We ran MACE-MPA-0 (machine-learned potential) on Ti<sub>4</sub>GaN<sub>2</sub>S (P-6m2) and found that its bulk modulus is 169 GPa. We ran DFT-LDA on ordered PbGe<sub>0.5</sub>Sn<sub>0.5</sub> (Pmm2) and found that its density of states within about 0.2 eV of the Fermi level is 0.184 states/eV per atom, its shear modulus (Hill average) is 21.00 GPa, its Young's modulus (Hill average) is 54.12 GPa, its Poisson's ratio (Hill average) is 0.288, its longitudinal speed of sound in a polycrystal is 3.006 km/s and its transverse speed of sound in a polycrystal is 1.639 km/s. We ran MACE-MPA-0 (machine-learned potential) on ScAg<sub>5</sub>Si (P4/mmm) and found that its volume is 18.6 Å³/atom. When 1T-palladium ditelluride is calculated with WC, the density of states within about 0.2 eV of the Fermi level is 0.488 states/eV per atom and the mean Fermi velocity is 6.340 10⁵ m/s. We ran DFT (PBEsol) on ordered Cr<sub>2</sub>Al<sub>0.5</sub>In<sub>0.5</sub>B<sub>2</sub> (C2/m) and found that its volume is 9.9 Å³/atom. When Mo<sub>2</sub>TiSi<sub>3</sub> (Amm2) is calculated with DFT (PBEsol), the density of states within about 0.2 eV of the Fermi level is 0.162 states/eV per atom, the shear modulus (Hill average) is 111.6 GPa, the Young's modulus (Hill average) is 282.2 GPa, the Poisson's ratio (Hill average) is 0.264, the longitudinal speed of sound in a polycrystal is 7.378 km/s and the transverse speed of sound in a polycrystal is 4.177 km/s. We ran DFT (PBEsol) on Be3ZnSeTe3 (Pm) (+1% biaxial strain in the (100) plane) (remark: without LO-TO splitting) and found that its top optical phonon is 513 cm-1. We ran vdW-DF on ordered Cs<sub>0.5</sub>Rb<sub>1.5</sub>S (P-4m2) and found that its volume is 43.0 Å³/atom.